Calculated properties

gaseous W(CO)(NO), name: carbonyl(nitrosyl)tungsten by r2SCAN-D4//ωB97X-D3(BJ) (remark: not checked against measurements; a ground state's spin is unsure) -> AIE 7.51 eV
F on O's site in amorphous In-Ga-Zn oxide (In:Ga:Zn = 2:1:2), at an O site originally bonded to Ga at 1.78 Å, Ga at 1.91 Å, In at 2.15 Å by HSE06 (remark: a learned potential made the glass; not checked against measurements; one site in one model) -> energy change on filling the oxygen vacancy from ½F2 (charge 0 before and +1 after, Fermi level at the conduction band edge, negative if favourable) -4.34 eV, energy change on filling the oxygen vacancy from ½F2 (charge +2 before and +1 after, Fermi level at the conduction band edge, negative if favourable) -3.96 eV
isolated system of one neutral hydrogen atom and one neutral strontium atom, lowest-lying state found, measured from the free-atom dissociation limit by scalar-relativistic CCSD(T) (remark: not checked against measurements) -> interatomic potential at 1.3 Å 3.280 eV, interatomic potential at 1.4 Å 1.745 eV, interatomic potential at 1.5 Å 0.610 eV, interatomic potential at 1.6 Å -0.217 eV
rocksalt MgO, H_{i}-H_{i} pair, charge -1, spin 1/2, about D2h symmetry, nucleus: Mg with 6 O at 2.05 to 2.12 Å, 3.88 Å from the atom with the most spin, mean of 4 alike by DD-PBE0 on HSE06 geometries (remark: this charge is never the stable one; the isotropic part lacks core polarization) -> A_iso(²⁵Mg) -0.44 MHz, anisotropic ²⁵Mg hyperfine coupling constant b (A∥ = a + 2b) -0.09 MHz
bare TiN(100) slab, bis(ethylbenzene)molybdenum adsorbed on a full inhibitor layer of aniline (bound by aniline → C6H6N* + ½ H2; 4.5 per nm²), slab cell with a surface area of 1.78 nm² by r2SCAN+rVV10 -> shortest H···H distance between the molecule and an inhibitor 2.08 Å, vertical distance of the precursor's Mo above the undisturbed layer's highest heavy atom 4.0 Å, adsorbate net charge from Bader analysis 0.22 e
hydrolytic Si–N scission mediated by aqueous H2SO4 in a Si(OH)3-NHSiH3 cluster representing silicon nitride, 1 M pre-complexed etchant, +3 explicit H2O, associative route by B3LYP-D4/C-PCM (remark: this method missed its lab check; ωB97M-V's Si-N barriers are far below those from measured etch rates) -> rise in G at 25 °C evaluated between the same two points as the ωB97M-V barrier 37.0 kJ mol⁻¹
Ru(dmbd)(CO) adsorbed on Ru(10-15), dmbd: 2,3-dimethylbutadiene by rev-vdW-DF2 (remark: this method missed its lab check) -> E_f (vs. Ru(s), CH4(g), H2O(g), H2(g)) 3.97 eV
the gas-phase dissociative electron attachment e⁻ + TiCp(NH2) → TiCp⁻ + NH2 by PBE0-D3(BJ)//ωB97X-D3(BJ) (remark: not checked against measurements; a ground state's spin is unsure) -> thermodynamic threshold (T = 0 K) 3.81 eV
dimerized Ge(100)-(2×1) with one terminal Ge-Cl bond per dimer atom, etch step (*Ge)2(*GeCl)GeCl + H2O(g) + H2O(g) → (*Ge)2(*GeCl)Ge(OH) + HCl(g) + H2O(g) (H2O replacing Cl, with a second H2O as the proton's relay), 1.28 nm² slab model by HSE06-D3(BJ)//r2SCAN+rVV10 (remark: not checked against measurements) -> coadsorption energy E_coads of both reactant molecules (negative = bound) -0.92 eV, reaction energy from separated reactants to separated products 0.63 eV, reaction energy from separated reactants to adsorbed products -0.13 eV, energy change on desorption of both gaseous product molecules 0.77 eV
interstitial H near the interface of pseudomorphic Si0.5Ge0.5 on Si(001), 6.8 Å into the Si from interface 1, bonded to 2 Si at charge +1, bonded to 1 Si at charge -1, Fermi level at the VBM of Si0.5Ge0.5, against H2 molecules by r2SCAN (remark: one site in one model; not checked against measurements) -> formation energy of the defect with charge q = +1 1.55 eV, formation energy of the defect with charge q = 0 1.68 eV, formation energy of the defect with charge q = -1 1.69 eV
an isolated pair of neutral Ar and V atoms, lowest electronic state found, head-on collision, by centre-of-mass energy by scalar-relativistic MP2 (remark: not checked against measurements) -> minimum approach distance at an energy of 1 eV 2.096 Å, minimum approach distance at an energy of 3 eV 1.842 Å, minimum approach distance at an energy of 10 eV 1.542 Å, minimum approach distance at an energy of 30 eV 1.249 Å, minimum approach distance at an energy of 100 eV 0.936 Å, minimum approach distance at an energy of 300 eV 0.709 Å
[Fe(CH4N2S)(H2O)5]³⁺ in aqueous solution, octahedral, sextet, ligand bound by 1 S; ligand, in any protonation state: thiourea by ωB97M-V/SMD//B3LYP-D4 with no outer waters -> Wiberg bond order of the Fe–S bond to the ligand 0.63, lowest Fe–O(H2O) WBI 0.18, Fe–H₂O Wiberg bond order (highest value) 0.25
W (space group #229), S interstitial at the 1/2⟨111⟩ edge dislocation, slip vector 1/2⟨111⟩ on (110), line sense along ⟨112⟩, one defect per 7.7 Å of dislocation length by r2SCAN on PBEsol geometries (remark: this method missed its lab check) -> binding energy to the dislocation (positive = attractive) 6.39 eV
SnO2 (space group P42/mnm) with 2.08% of the Sn atoms replaced by Nb (5.7×10²⁰ cm⁻³), periodically repeated neutral dopants, lattice constants fixed at the undoped r2SCAN values, no SOC by r2SCAN (remark: the same calculation in HSE06 missed its lab check; dopant states pin the Fermi level, so the carrier count is an estimate) -> optical effective mass for E ∥ c (pure host, rigid bands, equal electron count) 0.296 m_e, optical effective mass normal to c of the undoped host at the same electron density in the rigid-band approximation 0.359 m_e
CN adsorbed on Si-terminated tetragonal MoSi2(112), lateral cell area: 1.24 nm² by RPBE//rev-vdW-DF2 (remark: not checked against measurements; the surface itself rearranges; at best metastable in rev-vdW-DF2; lies above a mixture of thinner and denser layers in rev-vdW-DF2) -> mean energy of formation per adspecies at a surface density of 6.5 nm⁻², relative to CH4(g), NH3(g) and H2(g) 3.07 eV
TaN (tantalum nitride) (space group #225), randomly distributed Si_Ta substitutional defects, 12% of Ta sites, equivalent to 5.8 per 100 total lattice sites by r2SCAN on PBEsol geometries (remark: the perfect host distorts too; many defects may have changed form on relaxing) -> rough proportion of the projected density of states (PDOS) at the Fermi energy due to tantalum 86 %, rough proportion of the projected density of states (PDOS) at the Fermi energy due to nitrogen 13 %, rough proportion of the projected density of states (PDOS) at the Fermi energy due to silicon 1 %
180° domain wall parallel to (21-30) in Al0.750Sc0.250N (wurtzite, P6_3mc), IDB* domain wall, kink-to-kink distance 2½ cells, step carried by the kinks already present, one random site decoration over 216 sites by LDA on r2SCAN+rVV10 geometries (remark: not checked against measurements) -> domain wall energy density 231 mJ/m²
rutile SnO2 (space group #136), Fe_{Sn}, charge +1, spin 3/2, about D2h symmetry, nucleus: Sn with 6 O at 2.05 to 2.15 Å, 3.72 Å from the atom with the most spin, mean of 4 alike by DD-PBE0 on HSE06 geometries (remark: the ground state is unsure; the isotropic part lacks core polarization) -> ¹¹⁹Sn isotropic hyperfine parameter -30.3 MHz, anisotropic ¹¹⁹Sn hyperfine coupling constant b (A∥ = a + 2b) -0.77 MHz
interstitial H near the interface of amorphous HfO2 on amorphous In2O3, 3.0 Å into the amorphous HfO2 from interface 2, bonded to 1 O at charge +1, bonded to 3 Hf at charge -1 by HSE06 (remark: one site in one model; shallow levels aren't counted) -> Fermi-level-independent charge state in the band gap of amorphous In2O3 1 e
Zr (space group #194), intrinsic I1 fault on the (0001) plane, biaxially stretched by 2% in the plane by PBEsol on r2SCAN geometries (remark: not checked against measurements) -> fault energy per unit area 160 mJ/m²
the reaction CHNC* → CH* + CN* on Ni-terminated δ-Ni2Si(100) (axes b < a < c) by harmonic transition-state theory on optB88-vdW//rev-vdW-DF2 (remark: the same calculation in rev-vdW-DF2 missed its lab check on barriers) -> base-10 logarithm of the forward reaction rate constant in s⁻¹ at 200 °C 5.8, base-10 logarithm of the forward reaction rate constant in s⁻¹ at 300 °C 7.1, base-10 logarithm of the forward reaction rate constant in s⁻¹ at 400 °C 8.0, log10 kb (s⁻¹ per site, unit coverages) at 300 °C 1.6
isolated system of one neutral oxygen atom and one neutral cadmium atom, lowest-lying state found, measured from the free-atom dissociation limit by scalar-relativistic r2SCAN (remark: not checked against measurements) -> interatomic potential at 0.2 Å 7259.6 eV, interatomic potential at 0.25 Å 4495.0 eV, interatomic potential at 0.3 Å 2934.4 eV, interatomic potential at 0.35 Å 2016.6 eV, interatomic potential at 0.4 Å 1445.8 eV, interatomic potential at 0.45 Å 1059.7 eV
monoclinic ZrO2, S_{O}, O site with 3 Zr ligands, mean bond length 2.09 Å, net spin moment 0 μB when the charge is +6 and 1 μB when it is +5, metastable geometry at charge +5 by r2SCAN (remark: it has rearranged away from the named sites; one charge is never the lowest (negative U); an unsure charge correction; the host also self-traps holes; from an extrapolated curve; such barriers missed their lab check, and real ones can be far lower) -> Marcus barrier height for hole trapping at the defect with charge +5 2.07 eV
polar orthorhombic (Pca21) Hf0.5Zr0.5O2 with Mn on 3.12% of the cation sites and compensating vacancies on 1.56% of the O sites, stress-free, one quasi-random Zr16Hf15MnO63 cell, uniform polarization reversal with oxygen crossing the cation planes, through Pbcm by LDA (remark: not checked against measurements) -> energy barrier for polarization reversal 143.2 meV per formula unit, relative energy of the reversed state (initial state = 0, dopants not redistributed) 0.4 meV per formula unit, Psp (half the switching charge along c) 65.8 μC cm⁻²